Calculated properties

Formula; Space group; System; Functional; Calculated band gap [eV]; measured
Sb2SeTe2; -; sheet, two layers, parallel, Te over Sb; HSE06@PBE; 0.67; -
marcasite-type OsAs2; -; -; GW (G0W0@PBE); 0.84; optical gap 0.9 eV (298 K, approximate, diffuse reflectance)
Sn2Ge2SSe3; Pm; 2/2 superlattice; GW (G0W0@PBE); 0.75; -
CdMgSSe; P3m1; -; PBE0@PBE; 3.37; -
Cs4LiAgBi2; Amm2; 2/2 superlattice; PBE+D3; 0.62; -
Al2LaSbO6; P4/mmm; 1/1 superlattice; GW (G0W0@PBEsol); 3.63; -
MoTe2; -; sheet, two layers, parallel, Te over Te; r2SCAN+rVV10; 1.17; -
PtSSe; -; atomically thin sheet, 180°-twisted bilayer, Se-on-Se stacking; HSEsol; 1.26; -